Calculated properties

Ag2CrO2 (P-3m1), neutral Ag on the Cr site (Ag_Cr), 35-site supercell, all Δμ = 0 relative to the elemental phases by r2SCAN+rVV10 (remark: doubtful: it includes the strain energy of another functional's geometry) → formation energy E_f 6.61 eV
Ti2VMo5N4 (Pmm2), neutral Ti on the Mo site (Ti_Mo) (site 1 of 5), 24-site supercell, all Δμ = 0 relative to the elemental phases by LAK (remark: doubtful: it includes the strain energy of another functional's geometry) → formation energy E_f -1.64 eV
Pd12CuSn3 (P4/mmm), neutral Cu-on-Sn antisite (site 2 of 2), 32-atom cell, from the pure elements by optB86b-vdW (remark: doubtful: it includes the strain energy of another functional's geometry) → formation energy E_f 1.91 eV
MgCu2 (P63/mmc), neutral Mg vacancy, 36-atom cell, Cu-rich by DFT (PBEsol) (remark: doubtful) → formation energy E_f 1.55 eV
ScHfCuGa (F-43m), neutral Sc on the Cu site (Sc_Cu), 32-site supercell, all Δμ = 0 relative to the elemental phases by PET-OMat-S (machine-learned potential) → formation energy E_f 0.79 eV
CaH2O2 (P21/c), neutral H-site vacancy (V_H) (site 2 of 2), 40-site supercell, all Δμ = 0 relative to the elemental phases by r2SCAN+D3(BJ) (remark: doubtful: it includes the strain energy of another functional's geometry) → formation energy E_f 2.78 eV
Pb2CdSeTe2 (P3m1), neutral O at an interstitial site (O_i), 24-site supercell, all Δμ = 0 relative to the elemental phases by SOGGA → formation energy E_f -0.86 eV
Ta3ReSe8 (Imm2), neutral Re-on-Ta antisite (site 2 of 2), 24-atom cell, from the pure elements by r2SCAN meta-GGA (remark: doubtful: it includes the strain energy of another functional's geometry) → formation energy E_f 0.79 eV
Ti5TaAl2C4 (P-3m1), neutral Ti vacancy (site 3 of 3), 48-atom cell, from the pure elements by PET-OMat-S (machine-learned potential) → formation energy E_f 7.10 eV
AuAg2 (I4/mmm), neutral Ag-site vacancy (V_Ag), 27-atom cell, Au-rich growth conditions by r2SCAN meta-GGA → formation energy E_f 0.62 eV
TiIr2Cu (P4/mmm), neutral Ir-site vacancy (V_Ir), 32-site supercell, all Δμ = 0 relative to the elemental phases by r2SCAN+SOC → formation energy E_f 2.01 eV
Sr2TlInI6 (R3), neutral Sr vacancy (site 1 of 2), 30-atom cell, from the pure elements by r2SCAN meta-GGA → formation energy E_f 4.91 eV
BaSrAl4O8 (Imm2), neutral Li at an interstitial site (Li_i), 28-site supercell, all Δμ = 0 relative to the elemental phases by r2SCAN meta-GGA → formation energy E_f 1.77 eV
Hf3Co2Ni4Si6 (C2/m), neutral Si vacancy (site 3 of 3), 45-atom cell, from the pure elements by DFT (PBEsol) → formation energy E_f 2.82 eV
MoIr5Al4 (P4/mmm), neutral Mo-site vacancy (V_Mo), 40-site supercell, all Δμ = 0 relative to the elemental phases by r2SCAN+SOC (remark: doubtful: it includes the strain energy of another functional's geometry) → formation energy E_f 3.07 eV
CaSn2S5 (Pmmn), neutral Sn interstitial (Sn_i), 32-site supercell, all Δμ = 0 relative to the elemental phases by rVV10 → formation energy E_f -0.52 eV
TaNb5As2P4 (P1), neutral Ta-site vacancy (V_Ta), 48-site supercell, all Δμ = 0 relative to the elemental phases by r2SCAN meta-GGA → formation energy E_f 4.54 eV
Sr5Ga2Al3Sn (P-6m2), neutral Ga-on-Al antisite, 33-atom cell, from the pure elements by r2SCAN+SOC (remark: doubtful: it includes the strain energy of another functional's geometry) → formation energy E_f -0.19 eV
Al3B2P3As2 (R3m), neutral Al on the B site (Al_B) (next to 1 P), 70-site supercell, all Δμ = 0 relative to the elemental phases by HSE06 hybrid DFT (remark: doubtful: it includes the strain energy of another functional's geometry) → formation energy E_f -1.24 eV
Sc3Se (P1), neutral Sc vacancy (14-fold site), 32-atom cell, Sc-rich by r2SCAN+SOC (remark: doubtful: it includes the strain energy of another functional's geometry) → formation energy E_f 1.99 eV
Engel's salt (KMgH9C2O10), neutral H-site vacancy (V_H) (site 4 of 5), 46-site supercell, all Δμ = 0 relative to the elemental phases by MACE-MPA-0 (machine-learned potential) → formation energy E_f 2.55 eV
LiSr3TaO6 (R-3c), neutral Ta on the Li site (Ta_Li), 44-site supercell, all Δμ = 0 relative to the elemental phases by r2SCAN meta-GGA (remark: doubtful: it includes the strain energy of another functional's geometry) → formation energy E_f 4.05 eV
ScNi4Cu (F-43m), neutral Ni vacancy, 24-atom cell, from the pure elements by HSE06 hybrid DFT (remark: doubtful: it includes the strain energy of another functional's geometry) → formation energy E_f -0.81 eV
Ca2Cu3Ga (P63/mmc), neutral Ca-on-Ga antisite, 36-atom cell, from the pure elements by r2SCAN+SOC → formation energy E_f 2.90 eV